Within r2SCAN+rVV10, the band of the O-H stretch of OH bonded to two Hf (one mode per cell) at the reacting site after the step Hf-O-H* + HfCl4 → Hf-O-HfCl3* + HCl (earlier: HfCl4 binds at O-H and loses Cl as HCl, then H2O replaces the grafted group's Cl with OH, releasing HCl (three times)) on hydroxylated α-cristobalite SiO₂(101) (single silanols, 4.9 OH/nm²) (1.6 nm² surface cell) (remark: such values missed their lab check in r2SCAN+rVV10; the product may have lower forms) is found to have a harmonic wavenumber of 3797 cm-1, an anharmonic wavenumber (Morse estimate) of 3609 cm-1 and a harmonic wavenumber with D in place of H of 2765 cm-1.
Substitutional Zn complexed with an interstitial F atom in diamond cubic silicon (space group #227) (charge -1, C1 symmetry, local vibrational mode: the only one, mainly a stretch of Si-F) was studied in RPBE at r2SCAN's lattice, where its harmonic wavenumber (64-site cell, one k-point) equals 726 cm-1.